At the optB88-vdW//r2SCAN+rVV10 level, a full inhibitor layer of 1,2-ethanedithiol (bound by ethanedithiol → C2H5S2* + ½ H2) on bare W(110) surface (1.48 nm² supercell, coverage of 3.4 molecules/nm²) (remark: r2SCAN+rVV10 missed its lab check on layers' densities and losses; a denser layer of further products may form) shows a mean reaction energy, ΔE_rxn, per molecule of -3.05 eV.
At the rev-vdW-DF2//r2SCAN+rVV10 level, the reaction C6H11O* + H2O → C6H12O + OH* at a full inhibitor layer of 3-hexyne (bound by hexyne + H* → C6H11*; 2.8 per nm²) on w-CoO(0001) with a bridging OH density of 5.7 × 10¹⁴ cm⁻² (Co native oxide model) (supercell area of 1.40 nm²) (remark: r2SCAN+rVV10 missed its lab check on layers' densities and losses; a higher saddle may lie on the way; includes a rearrangement of the surface; the top comes before the co-reactant splits; this method nearly closes the oxide's gap) shows a barrier height measured from the adsorbed state of 1.32 eV.
At the HSE06-D3(BJ)//r2SCAN+rVV10 level, HfCl4 adsorbed on a full inhibitor layer of octylphosphonic acid (bound by OctPO3H2 + OH* → PC8H18O3* + H2O; 4.1 per nm²), less one molecule per cell, on amorphous SiO2 with 4.1 OH per nm² (1.45 nm² cell) (remark: not checked against measurements; it binds more strongly between the inhibitors; one patch of a glass that a learned potential made; the reference layer relaxed to a lower form; the slab has a lower form) shows a molecular adsorption energy, E(surface + molecule) − E(surface) − E(molecule) of -0.75 eV.
According to optB88-vdW//r2SCAN+rVV10, the reaction C8H17S* + H2 → OctSH + H* at a full inhibitor layer of 1-octanethiol (bound by OctSH → C8H17S* + ½ H2; 5.6 per nm²) on clean (100)-oriented TiN surface (supercell area of 1.78 nm²) (remark: r2SCAN+rVV10 missed its lab check on layers' densities and losses) has a ΔE_r for forming the adsorbed products from the non-interacting reactants of 0.99 eV, an energy of the separated products relative to the separated reactants of 2.71 eV, an overall energy change from isolated reactants to isolated products (with annealing of the surface) of 2.44 eV and a product desorption energy of 1.73 eV.